Simulation summary

Task: estimate the PBEsol result for orthorhombic magnesium germanium diphosphide (MgGeP<sub>2</sub>) in Pna2<sub>1</sub>, #33.
Answer: density 2.998 g/cc, mean nearest-neighbour distance 2.369 angstrom, unit cell dimension a 6.727 angstrom, b-axis lattice constant 8.104 angstrom, cell length c 6.458 angstrom and ⟨d⟩ from the P site to its 4 NNs 2.432 angstrom
Experimentally, MgGeP2 (sphalerite, F-43m) has a density of 2.92 g/cm³ (298 K, X-ray).